Computed values

Q: What does rev-vdW-DF2//r2SCAN+rVV10 give for the reaction O-Ti(C5H5)(NMe2)2* + O3 → O-Ti(NMe2)2(C5H5O3)* (oxidant's insertion; following O-H* + TiCp(NMe2)3 → O-Ti(C5H5)(NMe2)2* + HNMe2; the grafted Ti is bonded to one O of the surface) on SiO₂(101) surface (α-cristobalite) bearing 4.9 OH/nm² as single silanols (A = 1.63 nm² per surface cell) (remark: not checked against measurements; a higher saddle may lie on the way; an electron probably moves on adsorption; one determinant describes ozone poorly; the surface has already gained unpaired spins)?
A: The ΔE‡ (from the adsorbed state) is 0.68 eV.

Q: What does RPBE//r2SCAN+rVV10 give for the etch step (*Ge)SiF3 + HF(g) → *GeH + SiF4(g) (HF breaking the last Si-Ge back bond) on Ge(111), with one H on each top Ge atom (1.25 nm² cell) (remark: r2SCAN+rVV10 missed its lab check on barriers)?
A: The barrier height ΔE‡ above the adsorbed pre-reaction complex is 1.54 eV, the energy of the transition state with respect to the infinitely separated reactants is 1.57 eV and the reverse barrier height measured from the adsorbed product state is 2.58 eV.

Task: estimate the HSE06-D3(BJ)//r2SCAN+rVV10 result for the reaction N-W(NtBu)2(NMe2)* + NH3 + NH3 → N-W(NtBu)2(NH2)* + HNMe2 + NH3 (co-reactant's ligand exchange; following N-H* + W(NtBu)2(NMe2)2 → N-W(NtBu)2(NMe2)* + HNMe2; the grafted W is bonded to one NH of the surface) on NH₂/NH-terminated β-Si₃N₄(0001) (6.0 and 6.0 nm⁻², respectively) (in-plane supercell area of 1.50 nm²) (remark: r2SCAN+rVV10 missed its lab check on barriers; a higher saddle may lie on the way).
Answer: intrinsic activation energy (adsorbed state to transition state) 2.05 eV, barrier height measured from the separated reactants 1.31 eV and Ea,rev (from adsorbed products) 0.88 eV